First-principles data

Compound; Theory; Remark; Density [g/cm³]; Young's modulus [GPa]; Mean coordination; Mean bond length [Å]; Formation energy [eV/atom]
amorphous Se₀.₄₂S₀.₃₇Ge₀.₂₁; r2SCAN+rVV10; a learned potential made the glass; 3.378; 11.988; 2.420; 2.286; -0.127